Relaxed structures from a DFT study of an ordered monolayer of the thiol C11H24S (R-SH → RS* + ½ H2, R = undecyl) on bare Rh(111)

They can include metastable forms, forms that only their symmetry keeps from distorting, and reference structures, such as a clean host or a free molecule. Many lattices were held, and may come from another functional. Learned potentials proposed many of the starting structures, and made any amorphous part.

A slab (11 C, 23 H, 12 Rh and 1 S atoms), relaxed in rev-vdW-DF2 with the first 6 atoms held:
47
Lattice="0 4.6394 0 -4.0178 -2.3197 0 0 0 42" pbc="T T F"
Rh -1.339 -0.773 1
Rh -2.679 1.546 1
Rh 0 1.546 1
Rh -2.679 -1.547 3.187
Rh -1.339 0.773 3.187
Rh 0 3.093 3.187
Rh -1.333 2.318 5.341
Rh -4.015 -2.318 5.382
Rh -2.673 -0.005 5.38
Rh -2.68 1.541 7.509
Rh -4.014 -0.781 7.609
Rh -1.34 -0.773 7.604
S -0.958 2.537 9.427
H -2.847 0.427 10.597
H -3.754 1.971 10.595
C -3.838 0.883 10.752
C -0.431 2.847 12.101
H -0.559 1.748 12.164
H -1.452 3.273 12.162
H -2.602 0.598 13.246
C -3.63 1.01 13.302
H -3.519 2.111 13.26
C -0.259 2.926 14.628
H -0.371 1.823 14.655
H -1.291 3.33 14.666
H -2.485 0.645 15.846
H -3.389 2.164 15.845
C -3.511 1.063 15.869
H -0.323 1.877 17.184
C -0.182 2.976 17.172
H -1.202 3.409 17.195
H -2.429 0.633 18.419
C -3.442 1.081 18.43
H -3.285 2.178 18.415
H -0.297 1.911 19.735
C -0.141 3.008 19.722
H -1.155 3.454 19.727
H -2.408 0.651 20.999
C -3.418 1.108 20.992
H -3.251 2.204 20.977
H -0.304 1.949 22.284
C -0.142 3.044 22.273
H -1.152 3.495 22.253
C -3.431 1.151 23.547
H -2.435 0.683 23.613
H -3.283 2.244 23.573
H -3.995 0.868 24.449

A slab (11 C, 23 H, 12 Rh and 1 S atoms), relaxed in rev-vdW-DF2 with the first 6 atoms held:
47
Lattice="0 4.6394 0 -4.0178 -2.3197 0 0 0 42" pbc="T T F"
Rh -1.339 -0.773 1
Rh -2.679 1.546 1
Rh 0 1.546 1
Rh -2.679 -1.547 3.187
Rh -1.339 0.773 3.187
Rh 0 3.093 3.187
Rh 0 0 5.34
Rh -2.68 -0.003 5.382
Rh -1.337 2.323 5.381
Rh -2.675 1.545 7.509
Rh -4.014 -0.77 7.607
Rh -1.341 3.861 7.607
S -0.399 0.23 9.43
H -2.534 0.428 10.59
H -1.637 1.978 10.593
C -1.546 0.89 10.749
C -0.938 0.537 12.1
H -3.933 -1.361 12.159
H -0.815 4.077 12.167
H -1.881 2.127 13.239
H -2.777 0.602 13.255
C -1.755 1.028 13.298
C -1.093 0.656 14.625
H -0.949 -0.443 14.664
H -0.074 1.091 14.656
H -2.888 0.674 15.841
H -2.004 2.205 15.838
C -1.867 1.106 15.864
H -1.031 -0.391 17.185
C -1.175 0.708 17.168
H -0.155 1.143 17.187
H -2.947 0.697 18.414
C -1.929 1.135 18.427
H -2.075 2.234 18.417
H -1.071 -0.371 19.724
C -1.218 0.728 19.718
H -0.199 1.165 19.728
H -2.978 0.71 20.979
C -1.959 1.145 20.988
H -2.102 2.244 20.988
H -1.103 -0.374 22.264
C -1.239 0.725 22.27
H -0.219 1.152 22.27
C -1.974 1.146 23.543
H -2.987 0.71 23.58
H -2.086 2.242 23.593
H -1.437 0.821 24.447

A slab (11 C, 23 H, 12 Rh and 1 S atoms), relaxed in rev-vdW-DF2 with the first 6 atoms held:
47
Lattice="0 4.6394 0 -4.0178 -2.3197 0 0 0 42" pbc="T T F"
Rh -1.339 -0.773 1
Rh -2.679 1.546 1
Rh 0 1.546 1
Rh -2.679 -1.547 3.187
Rh -1.339 0.773 3.187
Rh 0 3.093 3.187
Rh -2.688 0.006 5.353
Rh -0.006 0.009 5.372
Rh -1.35 2.322 5.371
Rh -1.344 -0.77 7.511
Rh -4.007 -0.779 7.603
Rh -2.668 1.54 7.604
S -3.656 0.564 9.426
H -2.379 -1.185 10.551
H -1.523 0.387 10.592
C -2.498 -0.106 10.736
C -3.117 0.196 12.093
H -0.105 2.053 12.146
H -3.282 1.288 12.185
H -1.273 0.178 13.239
H -2.111 3.261 13.202
C -2.278 -0.286 13.28
H -3.951 -0.421 14.642
C -2.945 0.043 14.616
H -3.118 1.136 14.675
C -2.154 -0.407 15.844
H -1.15 0.063 15.829
H -1.976 3.14 15.793
H -3.863 -0.531 17.165
C -2.858 -0.064 17.157
H -3.037 1.03 17.199
C -2.091 -0.498 18.406
H -1.079 -0.045 18.394
H -1.93 3.045 18.379
H -3.817 -0.561 19.709
C -2.802 -0.116 19.704
H -2.957 0.981 19.725
C -2.059 -0.544 20.969
H -1.041 -0.105 20.967
H -1.912 2.997 20.959
H -3.8 -0.579 22.248
C -2.784 -0.139 22.253
H -2.934 0.958 22.251
C -2.049 -0.556 23.526
H -1.045 -0.102 23.573
H -1.919 2.989 23.571
H -2.599 -0.247 24.429

A slab (22 C, 46 H, 28 Rh and 2 S atoms), relaxed in rev-vdW-DF2 with the first 14 atoms held:
98
Lattice="-6.6964 -6.9591 0 4.0178 -2.3197 0 0 0 42" pbc="T T F"
Rh -2.678 -7.732 1
Rh -4.018 -5.413 1
Rh -1.339 -5.413 1
Rh -2.679 -3.093 1
Rh 0 -3.093 1
Rh 2.679 -3.093 1
Rh 1.339 -0.773 1
Rh -5.357 -6.186 3.187
Rh -2.678 -6.186 3.187
Rh 0 -6.186 3.187
Rh -1.339 -3.866 3.187
Rh 1.339 -3.866 3.187
Rh 0 -1.546 3.187
Rh 2.679 -1.546 3.187
Rh -2.675 -4.636 5.35
Rh -0.001 -0.009 5.35
Rh -4.023 -6.961 5.357
Rh -1.339 -6.954 5.357
Rh 0.007 -4.645 5.379
Rh -1.336 -2.325 5.374
Rh 1.343 -2.327 5.372
Rh -2.693 -7.698 7.5
Rh -4.049 -5.411 7.519
Rh 0.038 -3.105 7.494
Rh -5.364 -7.689 7.619
Rh -1.356 -5.427 7.603
Rh -2.673 -3.089 7.638
Rh 2.68 -3.075 7.624
S -2.237 -4.435 9.466
S 0.006 -0.778 9.482
H -3.029 -7.622 9.783
H -0.014 -3.547 9.968
C -2.856 -8.49 10.457
C -0.823 -3.985 10.585
H -4.82 -5.599 10.787
H -0.455 -4.954 10.969
H 2.9 -1.687 11.02
H -1.651 -2.116 11.259
C -5.695 -5.92 11.385
C -1.244 -3.045 11.701
H -5.406 -6.86 11.892
H -2.353 -6.252 11.933
H 0.775 -2.338 11.989
H -2.06 -3.5 12.294
C -2.025 -7.182 12.439
C -0.06 -2.713 12.614
H -0.016 -6.478 12.817
H -2.9 -7.532 13.024
H 0.308 -3.64 13.095
H 3.28 -3.062 13.201
C -0.873 -6.875 13.395
C -0.393 -1.677 13.686
H -4.534 -5.498 13.855
H -1.617 -4.945 14.04
H 1.638 -0.999 14.014
H -1.25 -2.035 14.291
C -1.249 -5.884 14.497
C 0.782 -1.369 14.614
H 0.758 -5.169 14.867
H -2.102 -6.289 15.077
H 1.131 -2.308 15.087
H -2.589 -8.691 15.229
C -0.097 -5.567 15.45
C 0.443 -0.35 15.7
H -3.752 -4.184 15.915
H -4.239 -6.597 16.052
H -0.845 -3.634 16.078
H -0.412 -0.727 16.296
C -0.468 -4.565 16.544
C -5.088 -7 16.639
H 1.523 -3.797 16.89
H -4.722 -7.942 17.091
H -1.313 -4.969 17.137
H -1.815 -7.395 17.293
C 0.692 -4.228 17.482
C -5.456 -6.013 17.746
H 1.091 -5.161 17.925
H -3.46 -5.263 18.119
H -0.124 -2.338 18.155
H -2.285 -8.744 18.331
C 0.311 -3.255 18.599
C -4.305 -5.687 18.697
H 2.277 -2.413 18.885
H -3.924 -6.622 19.151
H -0.493 -3.704 19.215
H -1.091 -6.109 19.345
C 1.484 -2.874 19.503
C -0.683 -7.028 19.804
H 1.928 -3.791 19.931
H -2.718 -3.879 20.175
H 0.658 -0.987 20.23
H -1.512 -7.466 20.392
C 1.093 -1.919 20.63
C -3.544 -4.349 20.735
H -3.139 -5.246 21.232
H 0.339 -2.377 21.292
H 1.961 -1.646 21.25
H 0.159 -5.962 21.519

A slab (22 C, 46 H, 28 Rh and 2 S atoms), relaxed in rev-vdW-DF2 with the first 14 atoms held:
98
Lattice="-6.6964 -6.9591 0 4.0178 -2.3197 0 0 0 42" pbc="T T F"
Rh -2.678 -7.732 1
Rh -4.018 -5.413 1
Rh -1.339 -5.413 1
Rh -2.679 -3.093 1
Rh 0 -3.093 1
Rh 2.679 -3.093 1
Rh 1.339 -0.773 1
Rh -5.357 -6.186 3.187
Rh -2.678 -6.186 3.187
Rh 0 -6.186 3.187
Rh -1.339 -3.866 3.187
Rh 1.339 -3.866 3.187
Rh 0 -1.546 3.187
Rh 2.679 -1.546 3.187
Rh -2.676 -4.637 5.348
Rh -0.002 -0.009 5.348
Rh -4.024 -6.961 5.358
Rh -1.34 -6.956 5.357
Rh 0.006 -4.646 5.378
Rh -1.337 -2.327 5.374
Rh 1.342 -2.328 5.37
Rh -2.695 -7.699 7.498
Rh -4.052 -5.411 7.519
Rh 0.037 -3.106 7.494
Rh -5.365 -7.69 7.619
Rh -1.358 -5.427 7.6
Rh -2.675 -3.088 7.638
Rh 2.678 -3.076 7.622
S -2.243 -4.436 9.463
S 0.002 -0.785 9.48
H -3.028 -7.628 9.77
H -0.022 -3.549 9.979
C -2.866 -8.494 10.448
C -0.836 -3.985 10.59
H -4.829 -5.62 10.796
H -0.473 -4.954 10.979
H 2.883 -1.685 11.001
H -1.67 -2.116 11.252
C -1.696 -8.245 11.387
C -1.269 -3.044 11.7
H -5.441 -6.863 11.909
H -2.348 -6.242 11.904
H 0.746 -2.334 12.01
H -2.092 -3.497 12.285
C -2.045 -7.172 12.424
C -0.095 -2.71 12.625
H -0.03 -6.501 12.824
H -2.935 -7.501 12.998
H 0.269 -3.635 13.111
H 3.23 -3.061 13.201
C -0.902 -6.877 13.394
C -0.442 -1.673 13.692
H -4.585 -5.501 13.867
H -1.622 -4.929 14.012
H 1.589 -1.001 14.027
H -1.302 -2.033 14.292
C -1.274 -5.869 14.482
C 0.726 -1.358 14.626
H 0.74 -5.183 14.865
H -2.14 -6.255 15.056
H 1.067 -2.291 15.115
H -2.633 -8.664 15.207
C -0.126 -5.563 15.443
C 0.385 -0.32 15.694
H -3.798 -4.184 15.915
H -4.29 -6.588 16.052
H -0.848 -3.616 16.056
H -0.479 -0.681 16.288
C -0.489 -4.551 16.528
C -5.15 -6.97 16.638
H 1.522 -3.837 16.874
H -4.8 -7.909 17.109
H -1.344 -4.938 17.118
H -1.851 -7.343 17.258
C 0.673 -4.232 17.469
C -5.513 -5.961 17.727
H 1.041 -5.168 17.93
H -3.509 -5.237 18.111
H -0.079 -2.303 18.103
H -2.355 -8.67 18.307
C 0.317 -3.229 18.565
C -4.365 -5.646 18.685
H 2.312 -2.461 18.854
H -3.998 -6.584 19.145
H -0.509 -3.637 19.181
H -1.116 -6.049 19.318
C 1.495 -2.877 19.474
C -0.738 -6.978 19.784
H 1.899 -3.803 19.923
H -2.752 -3.896 20.189
H 0.721 -0.953 20.155
H -1.588 -7.394 20.358
C 1.131 -1.886 20.578
C -3.608 -4.325 20.736
H 2.007 -1.621 21.193
H -3.247 -5.228 21.256
H 0.366 -2.308 21.251
H 0.103 -5.915 21.502

A slab (22 C, 46 H, 28 Rh and 2 S atoms), relaxed in rev-vdW-DF2 with the first 14 atoms held:
98
Lattice="-6.6964 -6.9591 0 4.0178 -2.3197 0 0 0 42" pbc="T T F"
Rh -2.678 -7.732 1
Rh -4.018 -5.413 1
Rh -1.339 -5.413 1
Rh -2.679 -3.093 1
Rh 0 -3.093 1
Rh 2.679 -3.093 1
Rh 1.339 -0.773 1
Rh -5.357 -6.186 3.187
Rh -2.678 -6.186 3.187
Rh 0 -6.186 3.187
Rh -1.339 -3.866 3.187
Rh 1.339 -3.866 3.187
Rh 0 -1.546 3.187
Rh 2.679 -1.546 3.187
Rh 0.006 -4.639 5.348
Rh -2.677 -9.276 5.352
Rh -4.021 -6.957 5.388
Rh -1.339 -6.961 5.36
Rh -2.671 -4.651 5.374
Rh -1.337 -2.319 5.351
Rh 1.355 -2.312 5.374
Rh -2.716 -7.706 7.515
Rh -2.643 -3.085 7.523
Rh 0.005 -3.116 7.498
Rh -5.358 -7.725 7.619
Rh -4.025 -5.425 7.622
Rh -1.331 -5.409 7.604
Rh 2.666 -3.108 7.603
S -0.269 -6.338 9.419
S -0.033 -0.676 9.459
H 0.053 -3.106 9.866
H -2.377 -7.312 10.159
C 0.013 -2.199 10.507
C -1.492 -6.92 10.69
H -2.098 -2.43 10.877
H -4.625 -6.533 11.03
H 0.975 -2.135 11.048
H -1.794 -6.007 11.231
C -1.176 -2.24 11.458
C -4.902 -5.639 11.62
H 2.718 -3.572 11.943
H -0.89 -4.3 12.044
H -3.966 -5.25 12.066
H -2.824 -8.649 12.263
C -0.998 -3.313 12.533
C -1.869 -8.338 12.727
H -3.104 -3.493 13.016
H -0.044 -3.139 13.069
H 1.498 -1.085 13.075
H -2.107 -7.438 13.328
C -2.141 -3.364 13.547
C -5.394 -7.124 13.66
H -1.893 -5.451 14.034
H -4.421 -6.835 14.103
H -2.214 -2.391 14.072
H 3.334 -3.02 14.323
C -1.96 -4.484 14.571
C 0.3 -0.464 14.774
H -4.048 -4.697 15.119
H -0.985 -4.359 15.08
H 0.842 -2.531 15.135
H -2.54 -8.821 15.368
C -3.068 -4.574 15.621
C 0.709 -1.596 15.715
H -2.776 -6.674 16.044
H -3.13 -3.618 16.176
H 1.698 -1.373 16.159
H -1.307 -2.02 16.38
C -2.846 -5.722 16.607
C -0.313 -1.828 16.829
H -1.863 -5.593 17.099
H -4.917 -5.995 17.188
H 0.125 -3.914 17.199
H -0.425 -0.892 17.413
C -3.933 -5.849 17.675
C 0.043 -2.972 17.777
H -3.591 -7.943 18.104
H -4.01 -4.895 18.232
H 1.047 -2.796 18.209
H -1.982 -3.3 18.464
C -3.674 -6.988 18.661
C -0.975 -3.156 18.902
H -2.69 -6.837 19.145
H -0.586 -5.253 19.238
H -5.73 -7.303 19.252
H -1.035 -2.222 19.496
C -4.751 -7.128 19.737
C -0.66 -4.324 19.836
H 2.34 -2.261 20.216
H -4.851 -6.168 20.279
H 0.339 -4.174 20.286
H -2.706 -4.671 20.514
C 2.237 -1.291 20.733
C -1.701 -4.506 20.939
H -3.517 -8.064 21.274
H 1.433 -1.393 21.479
H -1.464 -5.366 21.586
H -1.758 -3.61 21.581

A slab (11 C, 23 H, 16 Rh and 1 S atoms), relaxed in rev-vdW-DF2 with the first 8 atoms held:
51
Lattice="2.6785 4.6394 0 -5.3571 0 0 0 0 42" pbc="T T F"
Rh -2.679 1.546 1
Rh 0 1.546 1
Rh -1.339 3.866 1
Rh 1.339 3.866 1
Rh -4.018 0.773 3.187
Rh -1.339 0.773 3.187
Rh -2.679 3.093 3.187
Rh 0 3.093 3.187
Rh -5.354 0.002 5.364
Rh -1.342 2.317 5.391
Rh 1.339 2.322 5.358
Rh 0.002 4.635 5.359
Rh -2.661 1.554 7.498
Rh 1.321 3.854 7.531
Rh -0.003 1.557 7.634
Rh -1.334 3.857 7.635
S -4.835 0.303 9.472
H -2.623 1.272 9.931
C -3.522 1.05 10.544
H 1.12 3.077 10.502
H -3.255 0.248 11.256
C -4.027 2.295 11.258
H 0.371 2.077 11.765
H -2.037 2.973 11.761
H -0.898 0.245 12.229
C -3.003 2.802 12.277
H -2.813 2.013 13.03
C 1.922 4.086 12.983
H 0.932 3.931 13.456
H -4.121 0.054 13.577
H -0.293 2.008 14.022
C -2.437 4.547 14.046
C -0.172 1.193 14.762
H -2.301 3.741 14.793
H -1.171 1.05 15.219
H -3.537 1.765 15.388
C 0.818 1.632 15.843
H 0.293 3.73 15.801
H -4.427 0.822 16.588
C 0.41 2.924 16.551
H -0.591 2.79 17.008
H -2.959 3.509 17.182
H -1.792 0.836 17.562
C 1.394 3.376 17.63
C -1.707 0.035 18.319
H -3.852 2.578 18.389
H -0.045 4.545 18.738
H 0.275 0.596 19.036
C -0.748 0.47 19.426
H -1.054 1.428 19.878
H 1.973 4.357 20.231

A slab (11 C, 23 H, 16 Rh and 1 S atoms), relaxed in rev-vdW-DF2 with the first 8 atoms held:
51
Lattice="-2.6785 -4.6394 0 4.0178 -2.3197 0 0 0 42" pbc="T T F"
Rh 1.339 -5.413 1
Rh 0 -3.093 1
Rh 2.679 -3.093 1
Rh 1.339 -0.773 1
Rh -1.339 -3.866 3.187
Rh 1.339 -3.866 3.187
Rh 0 -1.547 3.187
Rh 2.679 -1.547 3.187
Rh -0.002 -4.642 5.365
Rh 2.676 -4.637 5.357
Rh 1.347 -2.324 5.368
Rh 0.005 -0.011 5.355
Rh 1.334 -5.391 7.516
Rh 0.017 -3.126 7.498
Rh -1.33 -5.411 7.611
Rh 2.692 -3.093 7.605
S 0.01 -0.698 9.484
H -0.001 -3.167 9.591
C -0.163 -2.336 10.329
H -1.223 -2.401 10.629
H 1.823 -2.462 11.174
H 0.689 -4.711 11.299
C 0.773 -2.558 11.507
C 0.512 -3.953 12.089
H -0.563 -4.042 12.342
H 0.611 -1.781 12.279
H 1.249 -6.438 13.034
H 2.422 -4.205 13.089
C 1.344 -4.297 13.322
C 1.045 -5.705 13.84
H -0.039 -5.791 14.052
H 1.146 -3.557 14.123
H 0.393 -1.27 14.805
H -1.098 -3.683 14.886
C 1.835 -6.085 15.091
C 0.178 -0.531 15.603
H 3.109 -2.933 15.8
H 1.627 -5.348 15.893
H 0.86 -3.055 16.607
H -0.639 -5.466 16.668
C 0.953 -0.907 16.866
C 0.632 -2.305 17.39
H -0.457 -2.389 17.575
H -1.94 -4.802 17.658
H 1.275 -4.831 18.435
H 2.478 -2.587 18.481
C 1.39 -2.664 18.669
C 1.054 -4.06 19.192
H -0.018 -4.143 19.439
H 1.163 -1.911 19.447
H 1.629 -4.306 20.098

A slab (11 C, 23 H, 16 Rh and 1 S atoms), relaxed in rev-vdW-DF2 with the first 8 atoms held:
51
Lattice="2.6785 4.6394 0 -5.3571 0 0 0 0 42" pbc="T T F"
Rh -2.679 1.546 1
Rh 0 1.546 1
Rh -1.339 3.866 1
Rh 1.339 3.866 1
Rh -4.018 0.773 3.187
Rh -1.339 0.773 3.187
Rh -2.679 3.093 3.187
Rh 0 3.093 3.187
Rh -0.007 0.003 5.367
Rh -1.342 2.324 5.353
Rh 1.338 2.322 5.397
Rh -0.006 4.639 5.354
Rh -2.693 1.553 7.505
Rh -1.318 3.852 7.52
Rh 0.015 1.543 7.633
Rh 1.344 3.855 7.637
S -0.828 0.485 9.481
H -1.528 3.708 9.877
H -3.479 1.348 10.528
C -2.183 4.342 10.514
H -2.727 3.67 11.203
C -4.051 0.75 11.263
H 0.209 3.997 11.746
H 0.627 1.451 11.785
H -1.595 1.646 12.246
C -3.102 0.1 12.273
C -2.209 1.109 12.994
H -1.012 4.169 13.017
H -2.841 1.878 13.482
H 2.008 4.333 13.558
C -1.302 0.466 14.043
H 0.228 2 14.037
C -0.406 1.466 14.772
H 0.755 4.564 14.782
H -1.037 2.244 15.246
H -4.247 0.04 15.365
C -4.873 0.823 15.837
H -3.342 2.352 15.818
H -0.151 0.297 16.575
C -3.973 1.824 16.56
H 0.756 2.605 17.033
H -2.449 0.407 17.157
C -3.078 1.19 17.625
H -1.542 2.71 17.589
C -2.179 2.202 18.336
H -3.706 0.669 18.373
H -2.812 2.993 18.783
H -0.668 0.776 18.998
C -1.305 1.572 19.419
H -0.643 2.315 19.893
H -1.922 1.117 20.211
